DFT results

Crystal; Space group; Case; Theory; Remark; E_bind for Si(Hf)⁻² + Sr(Hf)⁻² -> (Si(Hf)-Sr(Hf))⁻⁴ (energy cost of separating the pair) [eV]
monoclinic HfO2; P21/c; Si on Hf's site next to Sr on Hf's site; r2SCAN; "some electrons of Si_Hf–Sr_Hf(-4) may be the host's own; some electrons of Si_Hf(-2) may be the host's own"; -0.23